DFT results

| crystal | space group | system | theory | calculated E_g [eV] | experiment |
|---|---|---|---|---|---|
| cubic MgYAuCd | F-43m | - | PW91 | 0.00 | - |
| trigonal GeSi5 | P3m1 | - | GW (G₀W₀@PBE) | 1.03 | - |
| monoclinic HfZr2TiO8 | P2/m | under biaxial strain of -1% in the (001) plane | DFT (r2SCAN) | 2.78 | - |
| trigonal MgZnSe2 | P3m1 | - | DFT-LDA | 1.32 | - |
| BaAl2TiO6 | P4/mmm | - | hybrid DFT (HSE06) | 1.31 | - |
| monoclinic MgH4O2Cl2 | C2/m | - | hybrid DFT (HSE06) | 6.81 | - |
| PbSnBi2 | P3m1 | +0.75% biaxial strain in the (0001) plane | DFT (PBE) | 0.00 | - |
| HfPtSe4 | P2/m | +1.5% uniaxial strain along [001] | GW (G₀W₀@PBE) | 0.64 | - |
| akimotoite (MgSiO3) | - | under 2.5 GPa | HSE06@PBE | 8.30 | MgSiO3 (enstatite, Pbca) at ambient pressure: band gap = 8.8 eV (300 K, normal-incidence specular reflectance) |
| trigonal Be3CS | P3m1 | under biaxial strain of -3.6% in the (0001) plane | DFT-LDA | 1.09 | - |
| trigonal Ti2Si3C5 | P3m1 | +0.5% axial strain in the [0001] direction | DFT (PBE) | 1.20 | - |
| tetragonal CuSbSe2 | P4mm | - | DFT-LDA | 0.00 | CuSbSe2 (Pnma): optical gap = 1.05 eV |
| orthorhombic GeSnO4 | Cmmm | - | GW (G₀W₀@PBE) | 2.64 | - |
| monoclinic La4TeS3O4 | Cm | under biaxial strain of -0.5% in the (100) plane | HSE06@PBE | 1.63 | - |
| TaS2 | - | 2D sheet, biaxially strained in plane by +4% | PBEsol+SOC | 0.00 | - |
| rhombohedral AgAlSSe | R3m | under biaxial strain of -3% in the (0001) plane | revPBE+D3(BJ) | 0.19 | - |
| monoclinic HgZn3S2Se2 | Cm | - | DFT (r2SCAN) | 0.92 | - |
| Sn3SiC4 | P-43m | +1.6% biaxial strain in the (001) plane | RPBE | 1.59 | - |
| tetragonal PbZnSe2 | I4/mcm | - | DFT (r2SCAN) | 0.00 | - |
| monoclinic InGa5Se4S2 | Cm | under biaxial strain of +2.4% in the (100) plane | PBE+D3 | 0.73 | - |
| tetragonal TaMoN | P4/nmm | - | WC | 0.00 | - |
| Nb2WMoS6Se2 | - | 2D sheet, biaxially strained in plane by +0.75% | DFT (PBEsol) | 0.00 | - |
| TiSi4C5 | I-4m2 | - | PBE0 | 2.47 | - |
| Sn4Se4TeS3 | - | sheet | hybrid DFT (HSE06) | 1.36 | - |